Calculated properties

wurtzite AlN in No. 186, scandium-zirconium pair (Sc$_\text{Al}$–Zr$_\text{Al}$), charge 0, spin 1/2, about C1 symmetry, nucleus: Sc with 4 N at 2.05 to 2.10 Å, part of the defect, 3.02 Å from the atom with the most spin by PBEsol on HSE06 geometries (remark: not checked against measurements; the sign means little, as η is near 1) -> ⁴⁵Sc quadrupolar coupling constant C$_Q$ 14.0 MHz
amorphous Ga2O3, O atom (bonded to 3 Ga; 2.67 Å from the defect) at an O vacancy holding one H (charge +1; as H on metal; the missing O was bonded to 3 Ga; nearest metals Ga at 1.7 Å, Ga at 1.9 Å, Ga at 2.3 Å, Ga at 3.0 Å and Ga at 3.7 Å) by r2SCAN (remark: not checked against measurements; a learned potential made the glass; without the cell's charged background, about 0.2 eV higher per unit of positive charge; with the core hole its sign may differ) -> initial-state O 1s binding energy relative to the average for oxygen in the defect-free film 0.69 eV, initial-state ΔBE(O 1s) vs. the same atom without the defect 0.36 eV
β-Si$_3$N$_4$(0001) (clean, reconstructed surface), one impact of a neutral 5 eV H atom, θ = 0°, aim point 0.1 Å from the topmost Si, impact parameter 0.10 Å to an Si 0.6 Å below the top and 1.66 Å to an N at the top, T = 0 K, depth positive below the host's top atom, negative above by r2SCAN molecular dynamics (remark: one trajectory, not a mean) -> instantaneous penetration depth of the projectile at 12.2 fs -1.49 Å, instantaneous penetration depth of the projectile at 14.3 fs -2.10 Å
amorphous 1:1:4 indium-gallium-zinc oxide, In atom (neighbours O at 2.03 and 2.05 Å; H at 2.30 Å; nearest metal Zn at 3.17 Å; 2.3 Å from the defect) with the most spin in its sphere at an O vacancy holding one H (charge 0; as H on metal; the missing O was bonded to 1 In and 2 Zn; nearest metals Zn at 1.8 Å, Zn at 1.9 Å, In at 2.5 Å, Zn at 2.8 Å and In at 3.0 Å) by HSE06 on r2SCAN geometries (remark: not checked against measurements; a learned potential made the glass; this method's Ga and In couplings were 30 to 70% too small in two measured radicals; the isotropic part lacks core polarization; this form is never the stable one in HSE06) -> A$_{iso}$(¹¹⁵In) 6291 MHz, principal ¹¹⁵In hyperfine coupling constant of least magnitude 6181 MHz, intermediate-magnitude principal value of the ¹¹⁵In hyperfine tensor 6201 MHz, largest-magnitude principal value of the ¹¹⁵In hyperfine tensor 6492 MHz
Cu$_3$Al in No. 59, carbon-vacancy pair (C$_\text{i}$–V$_\text{Cu}$), Cu vacancy at the 4e site, setting with a < b by r2SCAN (remark: not checked against measurements; a lower pair with a displaced host atom isn't counted) -> E$_f$ − E$_f$,min for C sites, Cu-rich limit bounded by zero native defect formation energy 0.95 eV, E$_f$ − E$_f$,min for C sites, Al-rich limit bounded by zero native defect formation energy 0.77 eV, ΔE$_f$ relative to the most stable C site (midpoint chemical potentials) 0.86 eV
TiBr$_4$ + CH$_3$SH → Ti(CH$_3$S)Br$_3$ + HBr (gas-phase protonolysis) by transition-state theory with Eckart tunneling on CCSD(T)//ωB97X-D3(BJ) (remark: the same calculation in ωB97M-V missed its lab check on rates; its basis overbinds saddles with such heavy atoms, so the barrier is probably too low) -> decadic logarithm of the reaction rate constant in cm³ per molecule per second at 100 °C in the high-pressure limit -25.2, decadic logarithm of the reaction rate constant in cm³ per molecule per second at 200 °C in the high-pressure limit -22.8, decadic logarithm of the reaction rate constant in cm³ per molecule per second at 300 °C in the high-pressure limit -21.2, decadic logarithm of the reaction rate constant in cm³ per molecule per second at 400 °C in the high-pressure limit -20.0
Ag solute at the (11$\bar{2}$2)[1$\bar{1}$00] symmetrical tilt grain boundary in hcp Ru, area per solute atom of 0.95 nm² by r2SCAN (remark: not checked against measurements; the host has moments that may be an artifact) -> free-surface segregation energy, ΔE$_{seg}$^FS, relative to substitutional solute in bulk Ru, with the solute where cleavage leaves it (negative = segregation favored) -2.17 eV
amorphous 1:3:2 indium-gallium-zinc oxide, O atom (bonded to 1 In, 1 Ga and 1 Zn at 1.83 to 2.24 Å), pristine structure from quench run 8 by LAK on r2SCAN geometries (remark: such values missed their lab check; a learned potential made the glass) -> oxygen-17 quadrupolar coupling C_Q -4.89 MHz
reactant complex of the gas-phase protolysis Ru(Me-amd)2(CO)2 + HN(CH3)2 → Ru(N(CH3)2)(Me-amd)(CO)2 + HMe-amd, singlet; HMe-amd: N,N'-dimethylacetamidine, Me-amd: N,N'-dimethylacetamidinate by PBE0-D3(BJ)//ωB97X-D3(BJ) (remark: not checked against measurements) -> enthalpy change from the free reactants at 298 K -41.3 kJ mol⁻¹
CoCl$_2$(ads) on (Al,Co)-terminated CoAl(110) with C$_2$H$_5$(ads) already present at 5.5 nm⁻², slab cell with a surface area of 0.91 nm² by RPBE//rev-vdW-DF2 (remark: the same calculation in rev-vdW-DF2 missed its lab check on clean surfaces; the layer rearranges into a higher form than its reference, and a lower one may exist; the search may have missed a lower arrangement of the layer) -> adsorption energy, with more negative values meaning stronger binding -0.06 eV
bare (001) surface of the monoclinic polymorph of ZrO$_2$, ordered monolayer of the carboxylic acid C11H5F17O2 (R-COOH → RCOO* + H*, R = 1H,1H,2H,2H-perfluorodecyl, H* on a surface anion), packing density 3.73 molecules/nm², 1 per supercell by rev-vdW-DF2 (remark: includes a rearrangement of the surface) -> no. of gauche bonds in tails 0 per cell, average number of bonds anchoring the adsorbate to the surface 3 per molecule, avg. bond length, adsorbate O to substrate Zr 2.37 Å
amorphous In-Ga oxide (In:Ga = 1:5), O atom (bonded to 3 Ga; 3.68 Å from the defect) at an O vacancy with one H 2.9 Å away (charge -1; as H on metal; the missing O was bonded to 4 Ga; the metals nearest to the vacant site are Ga at 1.4 Å, Ga at 1.5 Å, Ga at 2.4 Å, Ga at 3.5 Å and Ga at 3.8 Å) by HSE06 on r2SCAN geometries (remark: such values missed their lab check; a learned potential made the glass; metals trap two of the electrons, and in HSE06 such forms are almost never as stable as charge +1) -> oxygen-17 quadrupolar coupling C_Q 6.82 MHz
HCl + Zn(OH)(SH)(H$_2$O)$_2$ reaction yielding H$_2$S + ZnCl(OH)(H$_2$O)$_2$ in water, in pure water, 1 M undissociated molecules, continuum solvation only by ωB97M-V/SMD//B3LYP-D4 (remark: checked against only a few measurements) -> reaction free energy at 25 °C -57.0 kJ mol⁻¹, electronic reaction energy ΔE -55.9 kJ mol⁻¹
monoclinic HfO2 in P21/c, Sn on Hf's site next to interstitial N, in its lowest form at each charge by HSE06 (remark: not checked against measurements) -> CTL (-1/-3) referenced to the valence band edge, cell volume changed hydrostatically by -1.5% 3.878 eV, CTL (-1/-3) referenced to the valence band edge, cell volume changed hydrostatically by +1.5% 3.823 eV, thermodynamic transition level ε(-1/-3) relative to the valence band maximum under -2% biaxial strain in the (001) plane 3.753 eV, thermodynamic transition level ε(-1/-3) relative to the valence band maximum under +2% biaxial strain in the (001) plane 3.963 eV, (-1/-3) charge transition level above the VBM at -1% strain under uniaxial stress along [100] 3.863 eV, (-1/-3) charge transition level above the VBM at +1% strain under uniaxial stress along [100] 3.819 eV
non-crystalline In-Ga oxide of metal composition In:Ga = 1:1, Ga atom (bonded to 4 O; 3.26 Å from the defect) at interstitial H (charge -1; as a hydroxyl; nearest metals Ga at 2.4 Å, In at 2.5 Å, In at 2.6 Å, Ga at 3.1 Å and In at 3.2 Å) by r2SCAN (remark: such values missed their lab check; a learned potential made the glass; metals trap two of the electrons, and in HSE06 such forms are almost never as stable as charge +1; includes a lasting rearrangement of the glass) -> ⁷¹Ga C_Q -18.1 MHz, asymmetry parameter η of the electric field gradient tensor 0.62
amorphous 2:1:3 indium-gallium-zinc oxide, O atom (bonded to 1 In and 3 Zn at 1.92 to 2.37 Å), pristine structure from quench run 7 by LAK on r2SCAN geometries (remark: such values missed their lab check; a learned potential made the glass) -> oxygen-17 quadrupolar coupling C_Q 3.51 MHz
bixbyite In$_2$O$_3$ in No. 206, gallium-vacancy pair (Ga$_\text{In}$–V$_\text{In}$), at In sites with 6 O neighbors (average 2.19 Å) and 6 O neighbors (average 2.19 Å), spin moment 1 μB in the -2 charge state and 0 μB in the -3 charge state, with the -3 charge state in a metastable structure by HISS (remark: one charge is never the lowest (negative U); the host also self-traps holes; such barriers missed their lab check, and real ones can be far lower) -> Marcus hole-capture barrier, q = -3 0.24 eV
amorphous 4:1:1 indium-gallium-zinc oxide, O atom (neighbours In at 2.03 Å (which has 5 O), In at 2.11 Å (5 O), In at 2.19 Å (4 O); 2.59 Å from the defect) at an O vacancy (charge +2; the missing O was bonded to 3 In; nearest metals In at 2.3 Å, In at 2.5 Å, In at 2.8 Å, In at 3.0 Å and In at 3.1 Å) by LAK ΔSCF on r2SCAN geometries (remark: not checked against measurements; a learned potential made the glass; without the cell's charged background, about 0.2 eV higher per unit of positive charge) -> core-electron binding energy shift ΔCEBE of O 1s from the O mean in the defect-free film -0.28 eV
α-Al$_2$O$_3$, carbon-calcium pair (C$_\text{Al}$–Ca$_\text{Al}$), most stable configuration of each charge state by DD-r2SCAN (remark: the supercell may bias an open shell's anisotropy; not checked against measurements) -> lowest diagonal component of the elastic dipole tensor in its principal axes, for charge state -1 and a Fermi level at the valence band edge (positive if it swells the crystal) 10.5 eV, P$_2$ (principal elastic dipole components ordered P$_1$ ≤ P$_2$ ≤ P$_3$, positive = expansive), q = -1, E$_F$ = E$_{VBM}$ 25.3 eV, highest principal component of the elastic dipole tensor, P$_{max}$ (charge state -1, Fermi level at the valence band maximum, positive for expansion of the host) 39.6 eV
monolayer HfS2 on a polar monolayer of CuGaP2Se6, √3×√3 on 1×1 cells, rotated by 30°, the polar layer strained to fit, the polar layer's dipole towards HfS2, which lies on its side with the Cu by rev-vdW-DF2 (remark: not checked against measurements; sensitive to the choice of valence shells) -> interlayer binding energy E$_b$ 19.71 meV Å⁻², spacing of the atomic planes bounding the van der Waals gap 3.100 Å
monoclinic ZrO$_2$(010) sandwiched between TiN(001) electrodes, Zr atom (bonded to 4 O at 2.02 to 2.17 Å and 1 N at 2.22 Å; 2.0 Å from the defect's centre; 2.3 Å into the monoclinic ZrO2(010) from the electrode's outer plane) at an O vacancy (2.0 Å into the monoclinic ZrO2(010) from the electrode's outer plane) in a stack by PBEsol ΔSCF on r2SCAN geometries (remark: atoms' shifts narrowly missed their lab check; one small model of the interface; the stack has a lower, rebuilt form; the stack's own moments are left out; without the defect, a final state screened by an electron from the metal, up to 1 eV under the poorly screened one; a final state screened by an electron from the metal, up to 1 eV under the poorly screened one) -> ΔE$_B$(Zr 3d) relative to the same atom in the defect-free system -0.25 eV, initial-state term of ΔE$_B$(Zr 3d) relative to the same atom in the defect-free model 0.00 eV, final-state contribution to the Zr 3d core-level shift relative to the same atom without the defect -0.25 eV
tetragonal SrTiO$_3$ in No. 140, vanadium incorporated on the titanium sublattice, charge -1, spin 1, about C1 symmetry, nucleus: V with 6 O at 1.96 to 2.03 Å, part of the defect and with the most spin by HSE06 (remark: not checked against measurements; some of the distortion may be the host's own) -> C$_Q$(⁵¹V) 7.92 MHz, η$_Q$ 0.05
hafnon (HfSiO$_4$), fluorine-phosphorus pair (F$_\text{O}$–P$_\text{Si}$), charge -4, C1 symmetry, local vibrational mode: the highest of 3, mainly a stretch of O-P, in a phonon gap by PBEsol at r2SCAN's lattice (remark: its lab check passed, but had no case like this) -> harmonic vibrational wavenumber 764 cm^-1
I-covered Si(111) at 3.9 I atoms/nm², starting from the clean (2×2) reconstruction with adatoms and rest atoms, 1.53 nm² slab cell by r2SCAN+rVV10 (remark: a rebuilt layer, which a real surface needn't reach; from a provisional projection) -> arithmetic mean of the I-Si ICOHP over added I atoms bonded to 1 Si -5.38 eV, mean ICOBI per I–Si bond, added I with 1 Si neighbors 0.93